First-principles data

Ca2Ti2SnO8 in C2/m by DFT (PBEsol) (remark: doubtful) -> mean electron effective mass 2.08 electron masses
Hf3Ta5V4 in I4mm by DFT (PBEsol) -> volume 17.1 Å³ per atom
AuAg2Zn in I4/mmm, in the AuCu2Zn lattice by DFT (r2SCAN) -> density of states within about 0.2 eV of the Fermi level 0.234 states/eV per atom, mean Fermi velocity 14.01 10⁵ m/s, Drude plasma energy (mean over directions) 9.548 eV, Drude plasma energy (in the basal plane) 9.408 eV, Drude plasma energy (along c) 9.822 eV, resistivity times mean free path, ρλ (mean over directions) 7.710 10⁻¹⁶ Ω m²
Sc2InYN4 in P2/m by DFT (r2SCAN) (remark: without LO-TO splitting) -> highest zone-center phonon frequency 627 cm⁻¹
ScTi2N3 in Immm by DFT (PBEsol) -> formation energy -1.97 eV per atom
InAl4NAs4 in R3m by vdW-DF (remark: doubtful: it includes the strain energy of another functional's geometry) -> formation energy -0.48 eV per atom
Ir4NiAu in P4/mmm by MACE-MPA-0 (machine-learned potential) -> elastic constant C44 73.56 GPa, Poisson's ratio (Hill average) 0.338, longitudinal speed of sound in a polycrystal 4.482 km/s, transverse speed of sound in a polycrystal 2.219 km/s, elastic Debye temperature 303.8 K
MnHgSe2 in R-3m by hybrid DFT (HSE06) -> volume 25.6 Å³ per atom